| compound | case | method | remark | Mo 3d5/2 binding energy (referenced to the Fermi level, calibrated to one measured line) [eV] | ΔBE(Mo 3d5/2) vs. the substrate peak [eV] | initial-state component of the Mo 3d5/2 binding energy shift with respect to the substrate line [eV] | final-state relaxation term in BE(Mo 3d5/2) − BE(substrate Mo 3d5/2) [eV] |
|---|---|---|---|---|---|---|---|
| Mo(110) slab with a p(2×1) array of O adatoms in threefold-coordinated hollows (½ monolayer) | surface Mo atom (bonded to 2 O and 10 Mo, and to N of the adsorbate; 1.0 Å below the adsorbate-free surface's top heavy atom) beside reacted Hf(NEtMe)4 (split into C9H24HfN3 (on Mo and O) and C3H8N (on Mo)), θ = 0.55 nm⁻² | r2SCAN ΔSCF on r2SCAN+rVV10 geometries | its lab check passed, but had no case like this; other products may be lower | 228.38 | 0.49 | 0.55 | -0.06 |